Calculated properties

Q: What does r²SCAN+rVV10 give for a neutral Mg atom on In's site in InP(110) surface without adsorbates (1.47 nm² cell)?
A: The net atomic charge of Mg from Bader analysis, top layer is 1.58 e, the second-layer Mg Bader charge is 1.61 e, the q$_{Bader}$(Mg), third atomic layer is 1.61 e, the net atomic charge of Mg from Bader analysis, fourth atomic layer is 1.62 e and the net Bader charge on the Mg atom in the sixth atomic layer is 1.62 e.

Task: estimate the r2SCAN meta-GGA result for magnesium substituting for gallium (MgGa) in monoclinic Ga$_{2}$O$_{3}$ (on the 4i site with 6 O neighbours at a mean 2.00 Å).
Answer: Bader charge on Mg for defect charge state q = +1 1.76 e

Q: What does r²SCAN+rVV10 give for a top Mg atom (originally bonded to 5 F) carrying 2 I (the surface has 2 F fewer) on MgF$_{2}$ surface with (110) orientation (1.58 nm² cell) (remark: a state may be metastable)?
A: The Bader charge of the Mg atom is 1.77 e, the overall QTAIM (Bader) charge of the ligands is -1.55 e, the Mg atom outward displacement is 0.12 angstrom, the shortest bond distance from the Mg atom to the surface is 1.92 angstrom and the number of surface bonds retained by the Mg atom is 4.